DFT results

SnGeO4 in P2/c, (001)-plane biaxial strain: +2% by PET-MAD-S 1.6 (machine-learned potential) → elastic strain energy 9.505 meV/atom, average in-plane stress (tensile positive) 6.994 GPa
TiTa2W3 in P2/m, (100)-plane biaxial strain: -1.2% by EAM (force field) → elastic strain energy 6.342 meV/atom, average in-plane stress (tensile positive) -5.101 GPa
Pt10Zn3Sn3 in Amm2, (100)-plane biaxial strain: +1.2% by SevenNet-0 (machine-learned potential) → elastic strain energy 1.289 meV/atom, average in-plane stress (tensile positive) 1.025 GPa
ZnSiN2 (zinc silicon nitride) in R3m, (10-10)-plane biaxial strain: +3% by r²SCAN+rVV10 → elastic strain energy 20.81 meV/atom, average in-plane stress (tensile positive) 10.17 GPa
MgSnN2 in P3m1, -3% biaxial strain in the (0001) plane, other dimensions held by MACE-MPA-0+D3(BJ) (machine-learned potential) → elastic strain energy 27.31 meV/atom, average in-plane stress (tensile positive) -11.20 GPa
IrPtGeSi in Pm, ε_biax = +3% in the (001) plane, all other strains zero by PET-OMAD-S (machine-learned potential) → elastic strain energy 33.80 meV/atom, average in-plane stress (tensile positive) 11.09 GPa
Ga2Al2SbAs3 in R3m, (11-20)-plane biaxial strain: +3% by GFN1-xTB (tight binding) → elastic strain energy 14.23 meV/atom, average in-plane stress (tensile positive) 3.162 GPa
In3NP2 in Pm, ε_biax = -2.4% in the (001) plane, all other strains zero by DFT-PBEsol → elastic strain energy 15.84 meV/atom, average in-plane stress (tensile positive) -5.004 GPa